Simulation summary

the reaction CH3OH* → CH3O* + H* on Rh(111) precovered with 1.3 acac per nm², 1.57 nm² cell, acac: acetylacetonate by rev-vdW-DF2 (remark: not checked against measurements) → energy of reaction with all species adsorbed separately -0.04 eV
HI(ads) → H(ads) + I(ads) over Mo(110) at 1.7 nm⁻² C6H6 precoverage, 1.75 nm² surface supercell by optB88-vdW//rev-vdW-DF2 (remark: not checked against measurements) → energy of reaction with all species adsorbed separately -2.50 eV
step CH3OH* + F* → CH3O* + HF* on Ir(211) with a preadsorbed F coverage of 12.8 nm⁻², 1.09 nm² surface supercell by optB88-vdW//rev-vdW-DF2 (remark: not checked against measurements; the layer rearranges into a higher form than its reference, and a lower one may exist; an adsorbed state may be short-lived) → energy of reaction with all species adsorbed separately 0.73 eV